{"formula": "NaZnCdAlSe3S", "sg": "P1, triclinic", "xc": "HSE06", "remark": "doubtful", "hole mass (harmonic mean over directions) [m_e]": 0.481}
{"formula": "TiTaCr4", "sg": "F-43m, cubic", "xc": "revTPSS", "calculated band gap [eV]": 0.00}